Computed values

crystal  symmetry  theory  Re ε$_r$ at 633 nm wavelength  imaginary relative permittivity (2nk) at 633 nm
Lu$_2$Fe$_2$O$_7$  #227  r2SCAN+U  3.1  2.9
Y2NiRu3  R-3m  DFT (r2SCAN)  -13  33
TaRuPd$_2$  #123  DFT (r2SCAN)  2.7  44
YZr$_5$N$_4$  #12  DFT (r2SCAN)  -0.10  18
BaAu$_4$As$_2$  #12  r2SCAN+rVV10  6.2  16
YPtSi$_2$  #71  DFT (r2SCAN)  7.7  16
TaV$_2$Mo$_2$  #166  DFT (r2SCAN)  -2.1  30
Y6ScS8  Fm-3m  DFT (r2SCAN)  -2.3  1.4
Hf$_2$TiZn  #123  DFT (r2SCAN)  5.4  18
Cu$_5$P  #65  DFT (r2SCAN)  -5.7  13
NiRh$_5$Ga$_4$  #123  DFT (r2SCAN)  1.3  24
Ba2Mg3GaGe4  P-4m2  DFT (r2SCAN)  11  15
Ca$_2$Ag$_7$Zn  #115  DFT (r2SCAN)  -16  8.7
Ba$_2$AmOsO$_6$  #225  DFT (r2SCAN)  2.8  1.6
Ni$_6$CuAl$_5$  #71  DFT (r2SCAN)  -2.7  9.5
Cu$_5$Te$_2$Se$_2$  #12  DFT (r2SCAN)  -0.80  2.7
Ti$_6$NiC$_4$  #63  DFT (r2SCAN)  4.8  15
SrZnGe  #194  DFT (r2SCAN)  10  23
BaZnSn  #194  DFT (r2SCAN)  -2.6  14
Y$_2$Pd$_5$Au  #139  DFT (r2SCAN)  13  27
Mo$_3$RuBe$_8$  #156  DFT (r2SCAN)  0.84  26
Y$_2$Si  #63  DFT (r2SCAN)  7.9  19
MgRhIrSi  F-43m  DFT (r2SCAN)  2.7  15
Pr$_2$Pd$_3$Ge$_5$  #72  DFT (r2SCAN)  -1.4  19